Computed values

rutile TiO2 with 1 Al for Ti and 1 F for O in 8 formula units, lowest arrangement found, (110) film clamped to the lattice of SnO2, space group P1, the ideal rutile cell's axes a ≤ b by DFT (PBEsol) (remark: not checked against measurements; undoped rutile TiO2 comes out much too soft; includes local shifts around the defects) → average Ti polar off-centering along a 0.068 Å, average polar displacement of Ti along b 0.029 Å, mean Ti polar displacement along the c axis 0.087 Å